RbMgAgTe2 (#119) by HISS+SOC (remark: doubtful) => directional harmonic mean hole mass ⟨1/m_h*⟩⁻¹ 0.796 m₀
Ta2Au (Fmmm) by r2SCAN+D3(BJ)-ATM+SOC => mean density of states in a window of roughly ±0.2 eV centred on E_F 0.578 states/eV per atom, Fermi-surface average of v_F 5.356 10⁵ m/s
In7P6Sb (P1), neutral P vacancy (site 6 of 6), 28-atom cell, from the pure elements by HSE (remark: doubtful: it includes the strain energy of another functional's geometry) => formation enthalpy 3.02 eV
PdNiIn3(11-20) slab (#164), 6.7 Å film by LDA (remark: doubtful: it includes the strain energy of another functional's geometry) => surface energy 1.24 J m-2
Mg3Pd4Al2(11-20) slab (#164), 8.7 Å film by HSE => vacuum work function 4.20 eV
SnSi3 (P3m1), As substituting for Si (site 3 of 9), 1 in 27 by HSE => mean density of states in a window of roughly ±0.4 eV centred on E_F 0.153 states/eV per atom
MnFe3Co(100) slab (#44), 3.6 Å film by GGA-PBEsol (remark: doubtful) => vacuum work function 4.23 eV
europium orthochromite (EuCrO3) by HSE (remark: not the ground state) => net spin moment 1.80 μB/atom
Cs2SeCl6 (#225), neutral Se interstitial (Se_i), 36-atom cell by DD-r2SCANH (remark: doubtful) => total magnetization of the cell 2 Bohr magnetons
BeO (#176), neutral Be vacancy (VBe), 36-atom cell, Be-rich by HSE (remark: doubtful: it includes the strain energy of another functional's geometry) => formation enthalpy 9.84 eV
VCrGe2O8 (#44) by r²SCAN => average distance from V to its 6 nearest neighbors 1.895 Å
NbVO5 (#11) by r2SCAN+D3(BJ) => cell volume per atom 13.0 Å³ per atom